DFT results

3C-SiC, Mg at the Si position, 3C polytype, charge -1, spin 1/2, about C3v symmetry, nucleus: Mg with 4 C at 2.06 to 2.20 Å, part of the defect, 2.2 Å from the atom with the most spin
functional: r2SCAN on HSE06 geometries
quadrupole coupling eQVzz/h of ²⁵Mg: 18.0 MHz
net spin on the atom (in its Voronoi cell): 0.049 electrons

MgO, Al at the Mg position adjacent to Sc at the Mg position, charge +1, spin 1/2, about C2v symmetry, nucleus: Mg with 6 O at 2.08 to 2.35 Å, 2.99 Å from the atom with the most spin, mean of 2 alike
functional: DD-PBE0 on HSE06 geometries
quadrupole coupling eQVzz/h of ²⁵Mg: 5.83 MHz
net spin on the atom (in its Voronoi cell): 0.022 electrons

α-quartz GeO2 (P3121), Mg on Ge's site, charge +2, spin 2, about C1 symmetry, nucleus: Mg with 5 O at 2.00 to 2.24 Å, part of the defect, 3.42 Å from the atom with the most spin
functional: HSE06
remark: a lower, rearranged state exists; the ground state is unsure
quadrupole coupling eQVzz/h of ²⁵Mg: -12.2 MHz
field-gradient asymmetry η: 0.29
net spin on the atom (in its Voronoi cell): -0.007 electrons
net s spin on the atom (in its PAW sphere): -0.004 electrons
net p spin on the atom (in its PAW sphere): -0.004 electrons

m-HfO₂, Mg at the Hf position adjacent to Li in an interstitial position, charge 0, spin 1/2, about C1 symmetry, nucleus: Mg with 6 O at 2.01 to 2.27 Å and 1 Li at 2.35 Å, part of the defect, 2.26 Å from the atom with the most spin
functional: HSE06
remark: this charge is never the stable one
quadrupole coupling eQVzz/h of ²⁵Mg: 6.98 MHz
field-gradient asymmetry η: 0.34
net spin on the atom (in its Voronoi cell): -0.004 electrons
net s spin on the atom (in its PAW sphere): -0.001 electrons
net p spin on the atom (in its PAW sphere): -0.001 electrons

cubic BN, Mg at the B position adjacent to H in an interstitial position, charge -1, spin 1/2, about C3v symmetry, nucleus: Mg with 1 H at 1.67 Å and 4 N at 1.80 to 1.85 Å, part of the defect, 1.67 Å from the atom with the most spin
functional: PBEsol on HSE06 geometries
remark: this charge is never the stable one
quadrupole coupling eQVzz/h of ²⁵Mg: -11.5 MHz
net spin on the atom (in its Voronoi cell): 0.018 electrons

AlN, Be at the Al position adjacent to Mg at the Al position, charge 0, spin 1, about C1 symmetry, nucleus: Mg with 4 N at 1.99 to 2.21 Å, part of the defect, 3.8 Å from the atom with the most spin
functional: DD-PBE0 on HSE06 geometries
quadrupole coupling eQVzz/h of ²⁵Mg: 18.4 MHz
net spin on the atom (in its Voronoi cell): 0.034 electrons

ordered Hf₀.₅Zr₀.₅O₂ (Pc, #7), Mg at the Hf position adjacent to Si at the Hf position, polar orthorhombic phase, Hf and Zr in alternate (001) planes, charge -1, spin 1/2, about C1 symmetry, nucleus: Mg with 6 O at 2.02 to 2.42 Å, part of the defect, 5.24 Å from the atom with the most spin
functional: r2SCAN on HSE06 geometries
remark: this charge is never the stable one
quadrupole coupling eQVzz/h of ²⁵Mg: 5.32 MHz
net spin on the atom (in its Voronoi cell): 0.000 electrons

rutile TiO₂, Mg at the Ti position adjacent to Mg at the Ti position, charge -1, spin 1/2, about C1 symmetry, nucleus: Mg with 6 O at 1.90 to 2.07 Å, part of the defect, 2.07 Å from the atom with the most spin
functional: HSE06
remark: this charge is never the stable one; the sign means little, as η is near 1
quadrupole coupling eQVzz/h of ²⁵Mg: 4.07 MHz
field-gradient asymmetry η: 0.98